## beta-silicon nitride, Ag(Si) defect, charge +1, spin 2, about Cs symmetry, nucleus: Si with 4 N at 1.71 to 1.76 Å, 1.76 Å from the atom with the most spin, the higher in axial coupling's size of 2 such
DD-PBE0 on HSE06 geometries results
remark: the ground state is unsure
net spin on the atom (in its Voronoi cell): 0.006 electrons

## slab model of the orthorhombic Pca21 HfO2 (101) surface (free-standing, 8 cation layers), polar axis c, with 1 HF taken up on each face per 36 Å² cell
LDA on r2SCAN+rVV10 geometries results
remark: not checked against measurements; includes the effect of the field from its faces' net charge; the bare film is only metastable; it may have no barrier to the lower form; only metastable
energy change from the bare film (per HF taken up, negative if favorable): -3.089 eV

## bare (111)-oriented rhodium surface, ordered monolayer of the phosphonic acid C11H25O3P (R-PO(OH)2 → RPO3H* + ½ H2, R = undecyl)
rev-vdW-DF2 results
remark: this kind of calculation missed its lab check
packing density with the lowest energy per molecule (out of 3.22, 4.02 and 4.6): 4.02 molecules/nm²

## amorphous In-Ga oxide (In:Ga = 1:5), O atom (bonded to 3 Ga; 3.05 Å from the defect) at an O vacancy holding one H (charge +1; as H on metal; the missing O was bonded to 4 Ga; nearest metals Ga at 1.9 Å, Ga at 2.2 Å, Ga at 2.3 Å, Ga at 2.5 Å and Ga at 3.3 Å)
r2SCAN meta-GGA results
remark: not checked against measurements; a learned potential made the glass; without the cell's charged background, about 0.2 eV higher per unit of positive charge; with the core hole its sign may differ
initial-state O 1s binding-energy shift (relative to its element's mean in the defect-free film): -0.12 eV
initial-state O 1s binding-energy shift (relative to the same atom without the defect): -0.06 eV